{"compound": "trigonal MoHfSe3Te", "space_group": "No. 156", "method": "r2SCAN+rVV10", "density of states within about 0.4 eV of the Fermi energy [states/eV per atom]": 0.317}
{"compound": "trigonal V2Mo2SeTe7", "space_group": "No. 156", "system": "neutral vacancy on the tellurium sublattice (site 6 of 7), calculated in a cell of 36 atoms", "method": "rVV10", "density of states within about 0.4 eV of the Fermi energy [states/eV per atom]": 0.394, "degree of spin polarisation around EF [%]": 7.10, "total spin moment ms of the cell [Bohr magnetons]": 7.503, "max. atomic spin moment ms [Bohr magnetons]": 1.613}
{"compound": "rhombohedral zirconium titanium nitride (Zr4TiN5)", "space_group": "No. 166", "system": "substitutional sulfur impurity at the nitrogen site (site 2 of 3), 6.67% S substitution", "method": "DFT-r2SCAN", "density of states within about 0.4 eV of the Fermi energy [states/eV per atom]": 0.361}
{"compound": "rhombohedral titanium carbide (Ti8C5)", "space_group": "No. 166", "method": "LAK", "density of states within about 0.4 eV of the Fermi energy [states/eV per atom]": 0.454}
{"compound": "Ba2RuSnO6", "space_group": "P4/mmm", "system": "Sb substituting for Sn, 1 in 4", "method": "DFT-PBEsol", "density of states within about 0.4 eV of the Fermi energy [states/eV per atom]": 0.375, "degree of spin polarisation around EF [%]": -0.41}
{"compound": "orthorhombic titanium tungsten molybdenum silicide (Ti2WMoSi4)", "space_group": "No. 25", "system": "substitutional hafnium impurity at the titanium site (next to 6 Si, 2 Ti and 4 W), 1 out of 8", "method": "MS2", "density of states within about 0.4 eV of the Fermi energy [states/eV per atom]": 0.409}
{"compound": "bismuth molybdenum nitride (BiMoN3)", "system": "2D sheet", "method": "DFT (LDA)", "density of states within about 0.4 eV of the Fermi energy [states/eV per atom]": 0.173}
{"compound": "rock-salt cadmium oxide", "system": "substitutional chromium impurity at the cadmium site, 1 out of 16", "method": "DFT (LDA)", "density of states within about 0.4 eV of the Fermi energy [states/eV per atom]": 0.059, "degree of spin polarisation around EF [%]": 26.78, "total spin moment ms of the cell [Bohr magnetons]": 3.054, "max. atomic spin moment ms [Bohr magnetons]": 2.402}
{"compound": "monoclinic BiSb3Te6", "space_group": "No. 8", "system": "neutral bismuth on the antimony site (site 2 of 3), calculated in a cell of 30 atoms", "method": "PBE+D3(BJ)", "density of states within about 0.4 eV of the Fermi energy [states/eV per atom]": 0.177}
{"compound": "rhombohedral TaSiC2", "space_group": "No. 160", "system": "neutral lithium in an interstitial position, calculated in a cell of 28 atoms", "method": "DFT-PBE", "density of states within about 0.4 eV of the Fermi energy [states/eV per atom]": 0.302}
{"compound": "cubic Hf-Zr-Mo compound HfZrMo4", "space_group": "No. 216", "method": "revPBE", "density of states within about 0.4 eV of the Fermi energy [states/eV per atom]": 0.591}
{"compound": "hexagonal FeSc2O3S", "space_group": "No. 187", "system": "substitutional selenium impurity at the sulfur site, 1 out of 4", "method": "DFT-PBEsol", "density of states within about 0.4 eV of the Fermi energy [states/eV per atom]": 0.269, "degree of spin polarisation around EF [%]": -69.30, "total spin moment ms of the cell [Bohr magnetons]": 15.15, "max. atomic spin moment ms [Bohr magnetons]": 3.447}
{"compound": "trigonal zirconium tantalum carbide (ZrTa2C3)", "space_group": "No. 164", "system": "substitutional scandium impurity at the zirconium site, 1 out of 4", "method": "DFT-PBEsol", "density of states within about 0.4 eV of the Fermi energy [states/eV per atom]": 0.276}
{"compound": "tetragonal Ti-Co-Ag-Al compound TiCoAgAl", "space_group": "No. 99", "system": "substitutional zirconium impurity at the titanium site, doped at 1 in 8, biaxially strained by -3.6% in the (001) plane", "method": "DFT-PBEsol", "density of states within about 0.4 eV of the Fermi energy [states/eV per atom]": 0.747}
{"compound": "Ba2SrPt3Sb3", "space_group": "R32", "system": "Bi substituting for Sb, 1 in 12", "method": "DFT-r2SCAN", "density of states within about 0.4 eV of the Fermi energy [states/eV per atom]": 0.518}
{"compound": "cubic Cu-Ni compound Cu3Ni", "space_group": "No. 221", "method": "DFT-PBEsol", "remark": "doubtful", "density of states within about 0.4 eV of the Fermi energy [states/eV per atom]": 0.570}
{"compound": "Hf2InC MAX phase", "space_group": "P63/mmc", "method": "DFT-PBEsol", "density of states within about 0.4 eV of the Fermi energy [states/eV per atom]": 0.282}
{"compound": "B1 hafnium carbide", "system": "neutral vacancy on the carbon sublattice, calculated in a cell of 32 atoms", "method": "DFT (LDA)", "density of states within about 0.4 eV of the Fermi energy [states/eV per atom]": 0.190}
{"compound": "rhombohedral Ga2NAs", "space_group": "No. 160", "method": "DFT-r2SCAN", "density of states within about 0.4 eV of the Fermi energy [states/eV per atom]": 0.123}
{"compound": "hexagonal tungsten vanadium sulfide (WVS4)", "space_group": "No. 187", "method": "DFT (LDA)", "density of states within about 0.4 eV of the Fermi energy [states/eV per atom]": 0.376, "degree of spin polarisation around EF [%]": -8.95, "max. atomic spin moment ms [Bohr magnetons]": 0.392}
{"compound": "Ga5PSb4", "space_group": "R3m", "method": "DFT-PBE", "density of states within about 0.4 eV of the Fermi energy [states/eV per atom]": 0.062}
{"compound": "monoclinic W2VGe3Si3", "space_group": "No. 8", "method": "DFT-PBEsol", "density of states within about 0.4 eV of the Fermi energy [states/eV per atom]": 0.294}
{"compound": "trigonal PtZrSe3Te", "space_group": "No. 156", "system": "substitutional bismuth impurity at the tellurium site, 1 out of 4", "method": "r2SCAN+D3(BJ)", "density of states within about 0.4 eV of the Fermi energy [states/eV per atom]": 0.343}
{"compound": "C15 Ir2Y", "method": "SCAN", "density of states within about 0.4 eV of the Fermi energy [states/eV per atom]": 0.771}
{"compound": "tetragonal strontium copper iron oxide (Sr3CuFe2O6)", "space_group": "No. 123", "system": "neutral vacancy on the oxygen sublattice (next to 2 Fe), calculated in a cell of 48 atoms", "method": "DFT-r2SCAN", "density of states within about 0.4 eV of the Fermi energy [states/eV per atom]": 0.239, "degree of spin polarisation around EF [%]": -46.70, "total spin moment ms of the cell [Bohr magnetons]": 28.05, "max. atomic spin moment ms [Bohr magnetons]": 3.183}
{"compound": "orthorhombic samarium platinum silicide (SmPtSi3)", "space_group": "No. 42", "method": "DFT-PBE", "remark": "doubtful", "density of states within about 0.4 eV of the Fermi energy [states/eV per atom]": 1.276, "degree of spin polarisation around EF [%]": 77.56}
{"compound": "trigonal titanium niobium molybdenum nitride (Ti2NbMoN4)", "space_group": "No. 164", "system": "neutral vacancy on the molybdenum sublattice, calculated in a cell of 32 atoms", "method": "AM05", "density of states within about 0.4 eV of the Fermi energy [states/eV per atom]": 0.617}
{"compound": "tetragonal Ti-Ta-Al compound Ti2TaAl5", "space_group": "No. 123", "system": "substitutional niobium impurity at the tantalum site, 1 out of 4", "method": "DFT-PBEsol", "density of states within about 0.4 eV of the Fermi energy [states/eV per atom]": 0.515}
{"compound": "trigonal Ge3Sn", "space_group": "No. 156", "system": "substitutional gallium impurity at the germanium site (next to 1 Ge and 3 Sn), 1 out of 27", "method": "DFT-PBE", "density of states within about 0.4 eV of the Fermi energy [states/eV per atom]": 0.134}
{"compound": "monoclinic titanium molybdenum nitride (Ti4MoN5)", "space_group": "No. 12", "system": "substitutional sulfur impurity at the nitrogen site (next to 2 Mo and 4 Ti), 1 out of 15", "method": "DFT-r2SCAN", "density of states within about 0.4 eV of the Fermi energy [states/eV per atom]": 0.394}
{"compound": "Mg4AlIn3", "space_group": "R-3m", "method": "DFT (LDA)", "density of states within about 0.4 eV of the Fermi energy [states/eV per atom]": 0.383, "mixing energy relative to MgAl and MgIn in the R-3m structure [meV atom⁻¹]": 15.18}
{"compound": "rhombohedral Ru-Cu-Al compound RuCuAl4", "space_group": "No. 166", "system": "neutral vacancy on the copper sublattice, calculated in a cell of 24 atoms", "method": "rev-vdW-DF2", "density of states within about 0.4 eV of the Fermi energy [states/eV per atom]": 0.388}